DFT results

transition state of the gas-phase protolysis WH2Cp2 + HCl → WH2CpCl + CpH, along the singlet reaction coordinate; ωB97X-D3(BJ); magnitude of the imaginary frequency 299 cm-1; W-H distance (additional bond between the two reactants) 2.34 Å; W-H Mayer bond order (additional bond between the two reactants) 0.14; total Hirshfeld charge on the first reactant's atoms 0.50 e
4H-SiC in P63mc, Ge on C's site, 4H polytype, hexagonal (h) C site, neutral, 1e20 defects/cm³; HSE06 (partly with r²SCAN force constants) + T-matrix and Boltzmann transport (remark: the same calculation in r2SCAN missed its lab check); mean phonon-defect scattering rate from the mass change alone (2 THz) 0.38 ns⁻¹; mean phonon-defect scattering rate from the mass change alone (3 THz) 2.4 ns⁻¹; mean phonon-defect scattering rate from the mass change alone (4 THz) 11 ns⁻¹; mean phonon-defect scattering rate from the mass change alone (6 THz) 180 ns⁻¹; mean phonon-defect scattering rate from the mass change alone (8 THz) 110 ns⁻¹; mean phonon-defect scattering rate from the mass change alone (12 THz) 61 ns⁻¹